D022 VAl₃, pressure: 3 GPa by PBEsol → mean Fermi velocity 2.177 10⁵ m/s
α-Bi by PET-OMAD-S (machine-learned potential) (remark: without LO-TO splitting) → highest zone-center phonon 91 cm⁻¹; vs measured: highest zone-centre phonon 90 cm⁻¹ (rhombohedral, single crystal, 300 K, Raman scattering)